Computed values

At the ωB97M-V//ωB97X-D3(BJ) level, the gas-phase dissociative ionization e⁻ + Mg(vinyl)Cl → MgCl + C2H3⁺ + 2 e⁻ (remark: not checked against measurements) shows a thermochemical reaction threshold ΔE(0 K) of 11.57 eV.

At the ωB97M-V//ωB97X-D3(BJ) level, the gas-phase dissociative electron attachment e⁻ + THF → C4H7O⁻ (SMILES [CH]1CCCO1) + H (parent molecule: tetrahydrofuran) (remark: not checked against measurements) shows a thermochemical reaction threshold ΔE(0 K) of 4.09 eV.